Computed values

formula & symmetry & theory & remark & energy of mixing from Ba2Cu2CoO2S2 and Ba2Cu2CoO2Se2 in the I4/mmm structure [meV/atom] \\
\hline
Ba2Cu2CoO2SeS & Cmmm & HSE06 & doubtful: it includes the strain energy of another functional's geometry & 10.09 \\